First-principles data

Within r2SCAN+rVV10 with HSE06 band edges, Li on B's site in h-BN (P63/mmc) is found to have a number of unpaired electrons per defect of charge 0 of 2, a number of unpaired electrons per defect of charge -1 of 1 and a number of unpaired electrons per defect of charge -2 of 0.00. Within r2SCAN with HSE06 band edges, interstitial Si in open-framework Si (Si24) (Cmcm) is found to have a number of unpaired electrons per defect of charge +1 of 1, a number of unpaired electrons per defect of charge 0 of 0.00 and a number of unpaired electrons per defect of charge -1 of 1. Within r2SCAN with HSE06 band edges, B on Si's site in SiO2 (C2221) (remark: further charges may be stable) is found to have a number of unpaired electrons per defect of charge 0 of 1 and a number of unpaired electrons per defect of charge -1 of 0.00. Within r2SCAN with HSE06 band edges, a Sn self-interstitial in magnesium tin nitride (MgSnN₂) (I4̄2d) (remark: further charges may be stable) is found to have a number of unpaired electrons per defect of charge +4 of 0.00, a number of unpaired electrons per defect of charge +3 of 1 and a number of unpaired electrons per defect of charge +2 of 0.00. Al on Ga's site in Ga2O3 (Pbcn) was studied in r2SCAN with HSE06 band edges, where its number of unpaired electrons per defect of charge +2 equals 0.00, its number of unpaired electrons per defect of charge +1 equals 1 and its number of unpaired electrons per defect of charge 0 equals 0.00. Lu on Ta's site in M'-LuTaO4 (P2/c) was studied in r2SCAN with HSE06 band edges (remark: further charges may be stable), where its number of unpaired electrons per defect of charge 0 equals 2, its number of unpaired electrons per defect of charge -1 equals 1 and its number of unpaired electrons per defect of charge -2 equals 0.00. Within r2SCAN+rVV10 with HSE06 band edges, a Co substitutional on Y in cesium yttrium cadmium selenide (CsYCdSe₃) (Cmcm) is found to have a number of unpaired electrons per defect of charge +2 of 4, a number of unpaired electrons per defect of charge 0 of 2, a number of unpaired electrons per defect of charge -1 of 3 and a number of unpaired electrons per defect of charge -2 of 2. Within r2SCAN with HSE06 band edges, interstitial Ba in BaLa2O4 (Fd-3m) (remark: further charges may be stable) is found to have a number of unpaired electrons per defect of charge +2 of 0.00 and a number of unpaired electrons per defect of charge +1 of 1. Interstitial K in antifluorite K2PtCl6 (Fm-3m) was studied in r2SCAN+rVV10 with HSE06 band edges (remark: further charges may be stable), where its number of unpaired electrons per defect of charge +1 equals 0.00 and its number of unpaired electrons per defect of charge 0 equals 1. Within r2SCAN with HSE06 band edges, a Si substitutional on As in calcium gallium arsenide (Ca₅Ga₂As₆) (Pbam) (site 4h at 0.02 0.41 0.5) (remark: further charges may be stable) is found to have a number of unpaired electrons per defect of charge 0 of 1 and a number of unpaired electrons per defect of charge -1 of 0.00. Within r2SCAN with HSE06 band edges, an In vacancy in hexagonal YInO₃ (P6₃cm) is found to have a number of unpaired electrons per defect of charge -2 of 1 and a number of unpaired electrons per defect of charge -3 of 0.00. A Mg substitutional on Al in Ba₃Al(BO₃)₃ (R3̄) (site 3a at 0 0 0) was studied in r2SCAN with HSE06 band edges (remark: further charges may be stable), where its number of unpaired electrons per defect of charge 0 equals 1 and its number of unpaired electrons per defect of charge -1 equals 0.00. An As substitutional on O in hafnium zirconium oxide (HfZrO₄) (P2₁) (site 2a at 0.43 0.14 0.37) was studied in r2SCAN with HSE06 band edges (remark: further charges may be stable), where its number of unpaired electrons per defect of charge +3 equals 0.00, its number of unpaired electrons per defect of charge +1 equals 0.00, its number of unpaired electrons per defect of charge 0 equals 1 and its number of unpaired electrons per defect of charge -1 equals 0.00. A Mn substitutional on Zn in SrZn₂(AsO₄)₂ (P2₁/c) (site 4e at 0.43 0.07 0.72) was studied in r2SCAN with HSE06 band edges (remark: further charges may be stable), where its number of unpaired electrons per defect of charge +2 equals 3, its number of unpaired electrons per defect of charge +1 equals 4 and its number of unpaired electrons per defect of charge -1 equals 4. An Al vacancy in silver indium aluminum selenide (Ag₂InAlSe₄) (I4̄) was studied in r2SCAN+rVV10 with HSE06 band edges (remark: further charges may be stable), where its number of unpaired electrons per defect of charge 0 equals 1, its number of unpaired electrons per defect of charge -2 equals 1 and its number of unpaired electrons per defect of charge -3 equals 0.00. Within r2SCAN with HSE06 band edges, a Mg substitutional on Ga in strontium gallium nitride (Sr₃GaN₃) (P6₃/m) is found to have a number of unpaired electrons per defect of charge +3 of 2, a number of unpaired electrons per defect of charge 0 of 1 and a number of unpaired electrons per defect of charge -1 of 0.00. A S self-interstitial in TbSF (P4/nmm) was studied in r2SCAN with HSE06 band edges, where its number of unpaired electrons per defect of charge +2 equals 0.00, its number of unpaired electrons per defect of charge +1 equals 1 and its number of unpaired electrons per defect of charge 0 equals 0.00. Within r2SCAN+rVV10 with HSE06 band edges, a F substitutional on Se in RbBSe₃ (P2₁/c) (site 4e at 0.04 0.69 0.86) is found to have a number of unpaired electrons per defect of charge +1 of 0.00, a number of unpaired electrons per defect of charge 0 of 1 and a number of unpaired electrons per defect of charge -1 of 0.00. Within r2SCAN with HSE06 band edges, a C substitutional on O in LaSb₅O₁₂ (R3̄m) (site 18h at 0.12 0.88 0.13) is found to have a number of unpaired electrons per defect of charge +4 of 0.00, a number of unpaired electrons per defect of charge +2 of 0.00, a number of unpaired electrons per defect of charge +1 of 1, a number of unpaired electrons per defect of charge 0 of 0.00, a number of unpaired electrons per defect of charge -1 of 1 and a number of unpaired electrons per defect of charge -2 of 0.00. A S substitutional on O in Ca₂(C₂O₄)Cl₂·2H₂O (C2/m) (site 8j at 0.11 0.32 0.99) was studied in r2SCAN with HSE06 band edges (remark: further charges may be stable), where its number of unpaired electrons per defect of charge +2 equals 0.00, its number of unpaired electrons per defect of charge +1 equals 1 and its number of unpaired electrons per defect of charge 0 equals 0.00. Within r2SCAN+rVV10 with HSE06 band edges, Eu on Sn's site in ilmenite-type TiSnO3 (R-3) is found to have a number of unpaired electrons per defect of charge +1 of 6 and a number of unpaired electrons per defect of charge 0 of 7. Within r2SCAN with HSE06 band edges, a Ba vacancy in Ba₂CaTeO₆ (Fm3̄m) (remark: further charges may be stable) is found to have a number of unpaired electrons per defect of charge -1 of 1 and a number of unpaired electrons per defect of charge -2 of 0.00. Within r2SCAN with HSE06 band edges, interstitial Au in MgO (Fm-3m) (remark: further charges may be stable) is found to have a number of unpaired electrons per defect of charge +3 of 0.00, a number of unpaired electrons per defect of charge +2 of 1, a number of unpaired electrons per defect of charge +1 of 0.00, a number of unpaired electrons per defect of charge 0 of 1 and a number of unpaired electrons per defect of charge -1 of 0.00. Within r2SCAN with HSE06 band edges, a Co substitutional on Ca in strontium calcium oxide (SrCaO₂) (I4₁/amd) is found to have a number of unpaired electrons per defect of charge +3 of 4, a number of unpaired electrons per defect of charge +1 of 4, a number of unpaired electrons per defect of charge 0 of 3, a number of unpaired electrons per defect of charge -1 of 2 and a number of unpaired electrons per defect of charge -2 of 1.